Formula  Case  Functional  Remark  Core-level O 1s binding-energy shift (relative to its element's mean in the defect-free film) [eV]
amorphous InGaZnO4 quenched at 270 K/ps  O atom (neighbours Ga at 1.90 Å (which has 4 O), Zn at 1.97 Å (4 O), In at 2.24 Å (5 O), In at 2.28 Å (6 O)), pristine structure from quench run 8  LAK ΔSCF on r²SCAN geometries  not checked against measurements; a learned potential made the glass  0.71